Computed values

With MS0, we obtain for tungsten triselenide in Imma a formation energy per atom of 0.0 eV atom⁻¹.
With rSCAN, we obtain for Al1 Cu2 Nb3 in P4/mmm a calculated band gap of 0.0 eV.